First-principles data

Within vdW-DF-C09, GeSnS2Te2 [P-3m1, No. 164] is found to have a N(E) within ~0.2 eV of EF of 0.498 states/eV per atom.
Within TM, TiCoCu [I4mm, No. 107] (5 GPa) is found to have a net spin moment of 0.19 μ_B/atom.
Within DFT-PBEsol, B3NP2 [P3m1, No. 156] is found to have a C13 of 65.84 GPa, a C33 of 529.4 GPa, a C44 of 156.8 GPa, a Voigt-Reuss-Hill Poisson ratio ν_VRH of 0.191, an empirically estimated Vickers hardness of 23.23 GPa and a longitudinal wave speed cL in a polycrystal of 11.42 km/s.
Within DFT-PBEsol, MgCdHg4S6 [Cm, No. 8] is found to have a conduction-band effective mass of 0.05 m₀.